First-principles data

According to ωB97X-D3(BJ), the Zr(CH3O)2Cl2 + CH3OH → Zr(CH3O)3Cl + HCl protolysis transition state in the gas phase (singlet path) has a magnitude of the imaginary frequency of 107 cm-1 and a total Hirshfeld charge on the first reactant's atoms of 0.03 e.